Simulation summary

orthorhombic Bi1 Cu5 Pd6 (#65) | r²SCAN | electrons per atom (filled shells, Pd 4d): 9.4 | band centre from the Fermi level (filled shells, Pd 4d): -2.86 eV | electrons per atom (filled shells, Cu 3d): 9.8 | band centre from the Fermi level (filled shells, Cu 3d): -2.23 eV | electrons per atom (filled shells, Bi 6s): 1.7 | band centre from the Fermi level (filled shells, Bi 6s): -11.66 eV
triclinic C10H4N2S6 (#2) | r2SCAN+rVV10 | electron mass (at 2° from c): 3.7 m_e | electron mass (at 6° from the normal to the bc plane): 31 m_e
monoclinic Ge1 Ni1 Sc2 (#11) | r²SCAN | mean interband ε2 from 800 to 2500 nm: 33
orthorhombic B6 Os1 Tb2 (#55) | r²SCAN | interband ε2 (0.5 eV): 15 | interband ε2 (0.75 eV): 11 | interband ε2 (1 eV): 11 | interband ε2 (1.25 eV): 11 | interband ε2 (1.5 eV): 14 | interband ε2 (2 eV): 14
monoclinic Ga1 O2 V1 (#12) | r2SCAN+U | magnetic moment: 0.00 μB/atom
trigonal Co1 In1 O6 Te1 (#149) | r2SCAN+U | electrons per atom (filled shells, Co 3d): 7.1 | band centre from the valence band top (filled shells, Co 3d): -2.09 eV | electrons per atom (filled shells, In 5s): 0.5 | band centre from the valence band top (filled shells, In 5s): -5.77 eV | electrons per atom (filled shells, In 5p): 0.7 | band centre from the valence band top (filled shells, In 5p): -4.27 eV
orthorhombic Al1 In5 Y6 (#65) | r²SCAN | nearest neighbours (Y–Al): 3.19 Å | nearest neighbours (Y–In): 3.21 Å
tetragonal Al8 Cr4 Sm1 (#139) | r²SCAN | states at the Fermi level: 0.27 per eV per atom
orthorhombic B1 Fe1 Mn1 (#62) | r²SCAN | magnetic moment: 1.54 μB/atom
tetragonal Pd1 W1 Zr2 (#123) | r²SCAN | shear modulus: 52.9 GPa | Young's modulus: 143 GPa | Poisson ratio: 0.35 | density: 10.5 g/cm³ | hydrostatic bulk modulus: 156 GPa | universal anisotropy index: 0.03
monoclinic Lu2 Mo3 O12 (#15) | HSE | theoretical least direct gap: 4.59 eV | theoretical band gap with spin-orbit coupling: 4.54 eV
monoclinic Mn1 O11 P3 Sr2 (#14) | r2SCAN+U | mean spins with what they induce (Mn): 4 μB
orthorhombic Ga1 Ni1 Tb1 (#62) | r²SCAN | states at the Fermi level per eV per atom of its element (Tb 5d): 0.60 | states at the Fermi level per eV per atom of its element (Ni 3d): 0.40 | states at the Fermi level per eV per atom of its element (Ga 4s): 0.035 | states at the Fermi level per eV per atom of its element (Ga 4p): 0.58
tetragonal Pt2 Th1 (#139) | r²SCAN | formation energy: -1.33 eV/atom
Cs2Cu3TiF12 (P21/c) | r2SCAN+U | magnetic moment: 0.00 μB/atom
YAu4ZnAl2 (R-3m) | r²SCAN | width of hyperbolic range: 0.00 eV | mean interband ε2 from 800 to 2500 nm: 48
orthorhombic As2 Fr2 Ga2 O7 (#44) | HSE | theoretical band gap: 4.82 eV
monoclinic Mg2 O8 Sn3 (#12) | r²SCAN | field gradient Vzz (Mg): 0.66 ×10²¹ V/m² | field gradient's asymmetry (Mg): 0.69 | quadrupole coupling size (Mg): 3.17 MHz | highest NQR line (Mg): 0.884 MHz
orthorhombic Ca1 La1 (#59) | r²SCAN | field gradient Vzz (Ca): -0.93 ×10²¹ V/m² | field gradient's asymmetry (Ca): 0.51 | quadrupole coupling size (Ca): 0.915 MHz | highest NQR line (Ca): 0.191 MHz | field gradient Vzz (La): -8.56 ×10²¹ V/m² | field gradient's asymmetry (La): 0.14
orthorhombic As1 Cu3 O6 (#36) | HSE | sizes of the largest moments within atomic spheres (Cu): 0.76 μB
monoclinic Au1 C3 Y6 (#11) | r²SCAN | states at Fermi level with spin-orbit coupling: 0.55 per eV per atom
orthorhombic Ag3 F6 S1 (#36) | r2SCAN+rVV10 | field gradient Vzz (S): -18.3 ×10²¹ V/m² | field gradient's asymmetry (S): 0.13 | quadrupole coupling size (S): 30.7 MHz | highest NQR line (S): 15.4 MHz
tetragonal Ba1 C1 Ga2 Ru2 (#123) | r²SCAN | field gradient Vzz (Ba): -11.4 ×10²¹ V/m² | field gradient's asymmetry (Ba): 0.00 | quadrupole coupling size (Ba): 64.9 MHz | highest NQR line (Ba): 32.4 MHz | field gradient Vzz (Ru): -3.51 ×10²¹ V/m² | field gradient's asymmetry (Ru): 0.71
monoclinic Pt1 Sc8 Sn2 (#12) | r²SCAN | nearest neighbours (Sc–Pt): 2.66 Å | nearest neighbours (Sc–Sn): 2.96 Å